Task: estimate the PBE0-D3(BJ)//ωB97X-D3(BJ) result for the gas-phase dissociative ionization e⁻ + IrMe(CO)4 → IrMe(CO)3⁺ + CO + 2 e⁻ (remark: not checked against measurements).
Answer: thermochemical reaction threshold ΔE(0 K) 9.51 eV

Task: estimate the r2SCAN-D4//ωB97X-D3(BJ) result for the gas-phase dissociative ionization e⁻ + GeH2Cl2 → GeHCl2⁺ + H + 2 e⁻ (remark: not checked against measurements).
Answer: thermochemical reaction threshold ΔE(0 K) 11.54 eV

Q: What does B2GP-PLYP-D3(BJ)//ωB97X-D3(BJ) give for the gas-phase dissociative electron attachment e⁻ + Hf(vinyl)(OMe)3 → Hf(OMe)3⁻ + C2H3 (remark: not checked against measurements)?
A: The thermochemical reaction threshold ΔE(0 K) is 3.41 eV.

Task: estimate the CCSD(T)//ωB97X-D3(BJ) result for the gas-phase dissociative electron attachment e⁻ + ZnMe(OSiH3) → ZnMe⁻ + SiH3O (remark: not checked against measurements).
Answer: thermochemical reaction threshold ΔE(0 K) 4.05 eV

Task: estimate the ωB97M-V//ωB97X-D3(BJ) result for the gas-phase dissociative electron attachment e⁻ + HfCl3(NEt2) → HfCl3⁻ + NEt2 (remark: not checked against measurements).
Answer: thermochemical reaction threshold ΔE(0 K) 2.88 eV

Q: What does ωB97M-V//ωB97X-D3(BJ) give for the dissociative attachment process e + RuH2(PF3)2 → H + RuH(PF3)2⁻ in the gas phase (remark: not checked against measurements)?
A: The thermochemical reaction threshold ΔE(0 K) is 0.84 eV.

Task: estimate the CCSD(T)//ωB97X-D3(BJ) result for the gas-phase dissociative ionization e⁻ + Al(nPr)Cl → AlCl⁺ + nPr + 2 e⁻ (remark: not checked against measurements).
Answer: thermochemical reaction threshold ΔE(0 K) 10.50 eV

Task: estimate the B2GP-PLYP-D3(BJ)//ωB97X-D3(BJ) result for the gas-phase dissociative electron attachment e⁻ + AlH(NHtBu) → Al(NHtBu) + H⁻ (remark: not checked against measurements).
Answer: thermochemical reaction threshold ΔE(0 K) 1.24 eV

Task: estimate the B2GP-PLYP-D3(BJ)//ωB97X-D3(BJ) result for the polar dissociation of an isolated HfHF3 molecule to HfHF2⁺ and F⁻ by electron impact (remark: not checked against measurements).
Answer: thermochemical reaction threshold ΔE(0 K) 11.47 eV

Task: estimate the PBE0-D3(BJ)//ωB97X-D3(BJ) result for the gas-phase electron-impact dissociative ionization AlFI + e⁻ → I⁺ + AlF + 2e⁻ (remark: not checked against measurements).
Answer: thermochemical reaction threshold ΔE(0 K) 12.00 eV

Q: What does B2GP-PLYP-D3(BJ)//ωB97X-D3(BJ) give for dissociative ionization of gaseous W(N2) to W + N2⁺ + 2 e⁻ by electron impact (remark: not checked against measurements; includes a large, rough spin-orbit shift; a ground state's spin is unsure)?
A: The thermochemical reaction threshold ΔE(0 K) is 16.30 eV.

Q: What does CCSD(T)//ωB97X-D3(BJ) give for the gas-phase ion-pair formation e⁻ + Nb(NEt2) → Nb⁻ + NEt2⁺ (rearranged) + e⁻ (remark: not checked against measurements; an atom's spin-orbit lowering may be too small)?
A: The thermochemical reaction threshold ΔE(0 K) is 7.81 eV.

Q: What does ωB97M-V//ωB97X-D3(BJ) give for the polar dissociation of an isolated CoF2Cl molecule to CoFCl⁺ and F⁻ by electron impact (remark: not checked against measurements)?
A: The thermochemical reaction threshold ΔE(0 K) is 10.42 eV.

Task: estimate the ωB97M-V//ωB97X-D3(BJ) result for the gas-phase ion-pair formation e⁻ + SnMe3(iPr) → SnMe2(iPr)⁺ + CH3⁻ + e⁻ (remark: not checked against measurements).
Answer: thermochemical reaction threshold ΔE(0 K) 9.13 eV

Task: estimate the ωB97M-V//ωB97X-D3(BJ) result for the reaction FeI2(CO)(g) + e⁻ → FeI2⁺(g) + CO(g) + 2e⁻ (remark: not checked against measurements; a ground state's spin is unsure).
Answer: thermochemical reaction threshold ΔE(0 K) 10.07 eV

Q: What does B2GP-PLYP-D3(BJ)//ωB97X-D3(BJ) give for dissociative electron attachment to gas-phase Mo(PF3)5 producing Mo(PF3)4⁻ and PF3 (remark: not checked against measurements)?
A: The thermochemical reaction threshold ΔE(0 K) is -0.53 eV.